Computed values

Within r2SCAN and r2SCAN+rVV10, YAgTeS (space group R-3m) is found to have a high-frequency dielectric constant of 8.22, an ionic part of the relative permittivity of 8.28, an optical refractive index of 2.87, a double refraction of 0.069, a reflectance in the transparent region below the gap of 0.233 and an electronic polarizability of 17.1 Å³ per formula unit.